{"compound": "boron nitride", "space_group": "F4̄3m", "system": "Mn-for-B substitution (MnB), total magnetic moment 2 μB for q = +2 and 1 μB for q = +1", "method": "r2SCAN meta-GGA", "remark": "such values missed their lab check", "free-to-bound emission linewidth at 0 K (electron capture in charge state +2) [eV]": 0.50}
{"compound": "monoclinic hafnium oxide", "system": "N-for-O substitution next to a N-for-O substitution (NO–NO), O sites with 4 Hf ligands, mean bond length 2.20 Å, and 4 Hf ligands, mean bond length 2.20 Å, net spin moment 0 μB when the charge is 0 and 1 μB when it is -1, metastable geometry at charge 0", "method": "HISS", "remark": "one charge is never the lowest (negative U); a lower electronic state was found; the host also self-traps holes; such values missed their lab check", "PL FWHM (0 K, hole capture, initial charge -1) [eV]": 0.53}
{"compound": "4H-silicon carbide", "system": "Mg-for-Si substitution next to a Si-on-C antisite defect (MgSi–SiC), C k site and Si k site, total magnetization 2 μB at defect charge +2 and 1 μB at +1, relaxed to a metastable local minimum at charge +1", "method": "r2SCAN meta-GGA", "remark": "one charge is never the lowest (negative U); it has rearranged away from the named sites; such values missed their lab check", "free-to-bound emission linewidth at 0 K (electron capture in charge state +2) [eV]": 0.33, "PL FWHM (0 K, hole capture, initial charge +1) [eV]": 0.36}
{"compound": "cubic gallium arsenide", "system": "B-for-Ga substitution next to an As monovacancy (BGa–VAs), total magnetic moment 0 μB for q = +3 and 1 μB for q = +2", "method": "DD-r2SCAN", "remark": "one charge is never the lowest (negative U); such values missed their lab check", "free-to-bound emission linewidth at 0 K (electron capture in charge state +3) [eV]": 0.08}
{"compound": "rutile (titanium dioxide)", "system": "Os-for-Ti substitution (OsTi), total magnetic moment 0 μB for q = +4 and 1 μB for q = +3", "method": "HISS", "remark": "an unsure charge correction; depends on the cell's size; such values missed their lab check", "free-to-bound emission linewidth at 0 K (electron capture in charge state +4) [eV]": 0.49}
{"compound": "alpha-alumina", "space_group": "R3̄c", "system": "As-for-Al substitution (AsAl), N↑ − N↓ equivalent to 1 μB at q = -3 and 0 μB at q = -4, higher-lying local minimum at q = -4", "method": "r2SCAN meta-GGA", "remark": "one charge is never the lowest (negative U); an unsure charge correction; such values missed their lab check", "PL FWHM (0 K, hole capture, initial charge -4) [eV]": 0.69}
{"compound": "hexagonal La2O3", "space_group": "P-3m1", "system": "N on O's site, net spin 2 μB at charge +3 and 1 μB at charge +2", "method": "r2SCAN meta-GGA", "remark": "one charge is never the lowest (negative U); such values missed their lab check", "free-to-bound emission linewidth at 0 K (electron capture in charge state +3) [eV]": 0.45}
{"compound": "alpha-quartz silica", "system": "C-for-O substitution next to a P-for-Si substitution (CO–PSi), total magnetic moment 1 μB for q = 0 and 0 μB for q = -1", "method": "r2SCAN meta-GGA", "remark": "such values missed their lab check", "free-to-bound emission linewidth at 0 K (electron capture in charge state 0) [eV]": 0.67, "PL FWHM (0 K, hole capture, initial charge -1) [eV]": 0.67}
{"compound": "rutile germanium dioxide", "space_group": "P4₂/mnm", "system": "Rh-for-Ge substitution (RhGe), total magnetic moment 1 μB for q = 0 and 0 μB for q = -1", "method": "r2SCAN meta-GGA", "remark": "such values missed their lab check", "PL FWHM (0 K, hole capture, initial charge -1) [eV]": 0.54}
{"compound": "wurtzite gallium nitride", "space_group": "P6₃mc", "system": "S-for-N substitution next to a N monovacancy (SN–VN), total magnetic moment 0 μB for q = +2 and 1 μB for q = +1", "method": "HSE06 hybrid DFT", "remark": "the pair isn't bound at some charges; such values missed their lab check", "PL FWHM (0 K, hole capture, initial charge +1) [eV]": 0.39}
{"compound": "monoclinic ZrO2", "space_group": "P21/c", "system": "Pb on Zr's site, net spin 1 μB at charge -1 and 0 μB at charge -2", "method": "r2SCAN meta-GGA", "remark": "one charge is never the lowest (negative U); the host also self-traps holes; such values missed their lab check", "PL FWHM (0 K, hole capture, initial charge -2) [eV]": 0.51}
{"compound": "B4 zinc oxide", "system": "In-for-Zn substitution next to an O monovacancy (InZn–VO), total magnetic moment 1 μB for q = +2 and 0 μB for q = +1", "method": "HSE06 hybrid DFT", "remark": "one charge is never the lowest (negative U); the pair isn't bound at some charges; such values missed their lab check", "free-to-bound emission linewidth at 0 K (electron capture in charge state +2) [eV]": 0.37}
{"compound": "beta-Ga2O3", "space_group": "C2/m", "system": "C on O's site next to interstitial H, on the O site with 3 Ga neighbours at a mean 1.91 Å, net spin 1 μB at charge 0 and 0 μB at charge -1", "method": "DD-r2SCAN", "remark": "one charge is never the lowest (negative U); such values missed their lab check", "free-to-bound emission linewidth at 0 K (electron capture in charge state 0) [eV]": 0.57}
{"compound": "diamond cubic Si", "space_group": "Fd-3m", "system": "Se on Si's site next to interstitial Cl, net spin 0 μB at charge +1 and 1 μB at charge 0", "method": "HISS", "remark": "it has rearranged away from the named sites; depends on the cell's size; such values missed their lab check", "PL FWHM (0 K, hole capture, initial charge 0) [eV]": 0.06}
{"compound": "HZO", "space_group": "Pc", "system": "Y-for-Zr substitution next to an interstitial H atom (Y_Zr–Hᵢ), total magnetic moment 0 μB for q = 0 and 1 μB for q = -1", "method": "HISS", "remark": "one charge is never the lowest (negative U); the host also self-traps holes; such values missed their lab check", "PL FWHM (0 K, hole capture, initial charge -1) [eV]": 0.63}
{"compound": "zinc-blende CdTe", "space_group": "F-43m", "system": "Nb on Cd's site, net spin 1 μB at charge +2 and 2 μB at charge +1", "method": "r2SCAN meta-GGA", "remark": "one charge would lose its carrier to a band; such values missed their lab check", "free-to-bound emission linewidth at 0 K (electron capture in charge state +2) [eV]": 0.14}
{"compound": "CaF2", "space_group": "Fm-3m", "system": "vacancy of F, net spin 1 μB at charge 0 and 0 μB at charge -1", "method": "DD-r2SCAN", "remark": "such values missed their lab check", "PL FWHM (0 K, hole capture, initial charge -1) [eV]": 0.59}
{"compound": "cubic indium phosphide", "space_group": "F4̄3m", "system": "native In interstitial (Inᵢ), total magnetic moment 1 μB for q = +2 and 0 μB for q = +1", "method": "DD-r2SCAN", "remark": "such values missed their lab check", "free-to-bound emission linewidth at 0 K (electron capture in charge state +2) [eV]": 0.14, "PL FWHM (0 K, hole capture, initial charge +1) [eV]": 0.17}
{"compound": "rutile tin(IV) oxide", "space_group": "P4₂/mnm", "system": "tin-site rhenium, net spin 2 μB at charge +1 and 3 μB at charge 0", "method": "HSE06 hybrid DFT", "remark": "such values missed their lab check", "PL FWHM (0 K, hole capture, initial charge 0) [eV]": 0.53}
{"compound": "cubic BAs", "space_group": "F-43m", "system": "Ti on B's site, net spin 1 μB at charge 0 and 2 μB at charge -1", "method": "DD-r2SCAN", "remark": "such values missed their lab check", "free-to-bound emission linewidth at 0 K (electron capture in charge state 0) [eV]": 0.07, "PL FWHM (0 K, hole capture, initial charge -1) [eV]": 0.07}
{"compound": "3C-gallium phosphide", "system": "interstitial H atom (Hᵢ), N↑ − N↓ equivalent to 0 μB at q = +1 and 1 μB at q = 0, higher-lying local minimum at q = 0", "method": "r2SCAN meta-GGA", "remark": "one charge is never the lowest (negative U); such values missed their lab check", "free-to-bound emission linewidth at 0 K (electron capture in charge state +1) [eV]": 0.11, "PL FWHM (0 K, hole capture, initial charge 0) [eV]": 0.22}
{"compound": "zincblende SiGe", "space_group": "F4̄3m", "system": "C-for-Si substitution next to a Ge monovacancy (CSi–VGe), ordered-alloy cell, N↑ − N↓ equivalent to 0 μB with defect charge 0 and 1 μB with defect charge -1", "method": "HISS", "remark": "the same atoms are lower as another defect; the spin is unsure; may be a broken-symmetry spin state; such values missed their lab check", "PL FWHM (0 K, hole capture, initial charge -1) [eV]": 0.07}
{"compound": "zincblende zinc selenide", "space_group": "F4̄3m", "system": "Ge-for-Zn substitution (GeZn), total magnetic moment 1 μB for q = +1 and 0 μB for q = 0", "method": "HISS", "remark": "such values missed their lab check", "free-to-bound emission linewidth at 0 K (electron capture in charge state +1) [eV]": 0.25, "PL FWHM (0 K, hole capture, initial charge 0) [eV]": 0.22}
{"compound": "beta-silicon nitride", "space_group": "P6₃/m", "system": "C-for-Si substitution next to a N monovacancy (CSi–VN), on N bonded to 3 Si at 1.74 Å on average, magnetization 1 μB per cell at charge 0 and 0 μB per cell at charge -1, not the lowest-energy form at charge 0", "method": "HSE06 hybrid DFT", "remark": "such values missed their lab check", "free-to-bound emission linewidth at 0 K (electron capture in charge state 0) [eV]": 0.61, "PL FWHM (0 K, hole capture, initial charge -1) [eV]": 0.73}
{"compound": "wurtzite aluminum nitride", "space_group": "P6₃mc", "system": "native N interstitial (Nᵢ), total magnetic moment 1 μB for q = +2 and 2 μB for q = +1", "method": "HISS", "remark": "such values missed their lab check", "free-to-bound emission linewidth at 0 K (electron capture in charge state +2) [eV]": 0.59}